| Crystal | Symmetry | System | Method | Remark | E_b (positive if bound) [eV] |
|---|---|---|---|---|---|
| molybdenum | No. 229 | pair of substitutional Ti and Cl atoms on the Mo sublattice, 108-site supercell, pair separation 2.60 Å, lattice-site separation 3.15 Å, 4 common host neighbors | DFT (r2SCAN) | this method missed its lab check on indium's pairs in Cu and Ag | 0.232 |